When monoclinic AlAu4Ag4 (Cm) is calculated with HSE12, the volume is 17.3 Å^3/atom.